According to r2SCAN meta-GGA, Pd6Cu2B (space group Fm-3m) has a bulk modulus of 171 GPa.